DFT results

DFT (LDA) predicts that a Hg-on-Al substitution (Hg_Al) (site 6 of 6) in ordered AlAs₀.₈₇₅Sb₀.₁₂₅ (Pmm2, orthorhombic) (1 in every 16 substituted) has a computed largest spacing between adjacent energy levels near the Fermi level of 0.777 eV and a computed occupied-unoccupied gap of 0.000 eV.